La₃Ni₂S₆ (space group I4/mmm, no. 139), (001) in-plane biaxial strain of +1.2% by r²SCAN -> volume 22 Å³/atom